Calculated properties

When a substrate-free ZrO₂ film 2 cation layers thick, cut parallel to the (001) plane of the monoclinic P21/c crystal (with 2 H2O taken up on each face per 27 Å² cell) is calculated with one-shot HSE06 on r²SCAN+rVV10 orbitals and geometries (remark: the same calculation in r2SCAN+rVV10 missed its lab check; the bare film is only metastable), the binding energy per adsorbed H₂O relative to the pristine film (negative for favorable binding) is -1.398 eV.
When the reaction N-H* + N-Ta(NH2)4* → (N)2Ta(NH2)3* + NH3 (condensation; following N-H* + TaCl5 → N-TaCl4* + HCl and then N-TaCl4* + NH3 → N-TaCl3(NH2)* + HCl and then N-TaCl3(NH2)* + NH3 → N-TaCl2(NH2)2* + HCl and then N-TaCl2(NH2)2* + NH3 → N-TaCl(NH2)3* + HCl and then N-TaCl(NH2)3* + NH3 → N-Ta(NH2)4* + HCl; the grafted Ta is bonded to one N of the surface) on NH₂- and H-covered AlN(101̄0), each outermost Al bearing one NH₂ and each outermost N one H (0.93 nm² cell) is calculated with transition-state theory on r²SCAN+rVV10 (remark: not checked against measurements; a surface group had already gained or lost an atom, unlike in the equation; the products lie above the transition state; the starting fragment isn't quite the equation's), the lg(k/s⁻¹), intermediate → TS, at 100 °C is 6.7, the lg(k/s⁻¹), intermediate → TS, at 200 °C is 8.0, the lg(k/s⁻¹), intermediate → TS, at 300 °C is 8.8 and the lg(k/s⁻¹), intermediate → TS, at 400 °C is 9.4.
We ran harmonic transition-state theory on r²SCAN+rVV10//rev-vdW-DF2 on *MoOCl₃ → *MoOCl₂ + *Cl on Mo₅Si₃(110) (Si-terminated) (remark: the same calculation in rev-vdW-DF2 missed its lab check on barriers; a bond is so stretched that an adsorbate may be little more than its pieces; the barrier may be too low, as DFT didn't follow the whole path) and found that its log₁₀ of the forward rate constant kf (s⁻¹) at 200 °C is 10.6, its log₁₀ of the forward rate constant kf (s⁻¹) at 300 °C is 11.0 and its log₁₀ of the forward rate constant kf (s⁻¹) at 400 °C is 11.2.
We ran r²SCAN on an O atom (bonded to 3 In and 1 Zn; 3.84 Å from the defect) at interstitial H (charge +1; as a hydroxyl; nearest metals Ga at 2.3 Å, Ga at 2.6 Å, In at 2.8 Å, Zn at 2.9 Å and In at 3.0 Å) in InGaZnO₄ quenched into the amorphous state at 3 K ps⁻¹ (remark: not checked against measurements; a learned potential made the glass; includes a lasting rearrangement of the glass; without the cell's charged background, about 0.2 eV higher per unit of positive charge; with the core hole its sign may differ) and found that its initial-state chemical shift of the O 1s binding energy from its mean in the defect-free film is 0.09 eV and its initial-state O 1s core-level shift (CLS) from the same atom's binding energy in the pristine structure is 0.25 eV.
We ran DD-r²SCAN on a Fe_Ti center in anatase titanium dioxide (net spin 4 μB at charge 0 and 5 μB at charge -1) (remark: the host also self-traps holes; such values missed their lab check) and found that its vertical optical emission energy, defect to valence band, charge -1 before capture is 0.17 eV and its vertical photoionisation energy for hole release from charge state 0 is 2.42 eV.
When the Al_Hf–Al_Hf pair in monoclinic hafnium oxide (space group P2₁/c) (net spin 1 μB at charge -1 and 0 μB at charge -2, in a metastable form at charge -1) is calculated with HSE (remark: one charge is never the lowest (negative U); the host also self-traps holes; such energies were too low in their lab check), the vertical photoionisation energy for hole release from charge state -1 is 2.73 eV.
When GaAs:Sn (F-43m, N_Sn = 3.4×10²⁰ cm⁻³, 1.56% of As sites) (periodic array of neutral dopants, at the undoped r2SCAN lattice, no spin-orbit coupling) is calculated with r²SCAN (remark: not checked against measurements; its carriers are neither clearly free nor bound), the host-core-aligned shift of the conduction band minimum (CBM) with doping is 0.037 eV, the Bloch character retained by the conduction band edge is 96 % and the CBM weight on Sn is 0.2 %.
When S_Co in CoAl(110) (Al/Co-terminated, site depth 2.1 Å) (S relaxes off the site) is calculated with rev-vdW-DF2 (remark: metastable, as a structure with a displaced host atom lies lower), the height of S relative to the top atomic plane of the clean surface is -1.22 angstrom, the off-site relaxation distance of sulfur is 1.13 angstrom, the nearest-neighbor S–Co distance is 2.23 angstrom, the nearest-neighbor S–Al distance is 2.36 angstrom, the atoms-in-molecules (AIM) charge of sulfur is -1.32 e and the largest shift in a host atom's position is 0.94 angstrom.